Simulation summary

When Pt6Ti3Hf in Amm2, no. 38 is calculated with r2SCAN, the E_f is -1.04 eV/atom.